First-principles data

| compound | symmetry | system | functional | remark | result |
|---|---|---|---|---|---|
| CaMg2Sb2 (0001) | P-3m1 | 7.6-Å-thick slab | RPBE | doubtful: it includes the strain energy of another functional's geometry | E_surf 0.47 J m⁻² |
| BiSbSeTe2 | R3m | nanosheet, 2-layer slab | HSE | doubtful | valence band maximum below the vacuum level 5.22 eV |